Calculated properties

1. BaCa2V2O8(01-12) surface in R-3, No. 148, O termination above Ca, O and V: r2SCAN meta-GGA calculated gap at face 3.59 eV
2. RuRhGa2(111) surface in Fm-3m, No. 225, Ga termination above Ru: r2SCAN meta-GGA work function 4.76 eV